intermetallic V₃Cr₄Mn (#123); DFT (r2SCAN); mean interband ε2 from 800 to 2500 nm: 27
Pd6Cu5Sn (Cmmm); DFT (r2SCAN); mean interband ε2 from 800 to 2500 nm: 36
intermetallic LiRuGa₂ (#225); DFT (r2SCAN); mean interband ε2 from 800 to 2500 nm: 28
LaMgAg2Au4 (R-3m); DFT (r2SCAN); mean interband ε2 from 800 to 2500 nm: 41
strontium nickel phosphide (SrNi₂P₄) (#70); DFT (r2SCAN); mean interband ε2 from 800 to 2500 nm: 19
Hf₄GeSe₅ (#12); DFT (r2SCAN); mean interband ε2 from 800 to 2500 nm: 4.8
U₂N₂S (#164); DFT (r2SCAN); mean interband ε2 from 800 to 2500 nm: 13
Sr2NiRuZn6 (R-3m); DFT (r2SCAN); mean interband ε2 from 800 to 2500 nm: 31
MgIr4Sn6 (I-42m); DFT (r2SCAN); mean interband ε2 from 800 to 2500 nm: 13
tantalum niobium silicide (TaNb₄Si₃) (#140); DFT (r2SCAN); mean interband ε2 from 800 to 2500 nm: 43
Zr4Ru3Ir (Pmmm); DFT (r2SCAN); mean interband ε2 from 800 to 2500 nm: 33
intermetallic Pd₆GaBi (#123); DFT (r2SCAN); mean interband ε2 from 800 to 2500 nm: 45
intermetallic Zr₂Ru (#63); DFT (r2SCAN); mean interband ε2 from 800 to 2500 nm: 40
BaSc2Bi2S (P4/mmm); r2SCAN+rVV10; mean interband ε2 from 800 to 2500 nm: 14
intermetallic NiRuIr₂ (#123); DFT (r2SCAN); mean interband ε2 from 800 to 2500 nm: 85
intermetallic Pd₁₄ZnBi (#123); DFT (r2SCAN); mean interband ε2 from 800 to 2500 nm: 56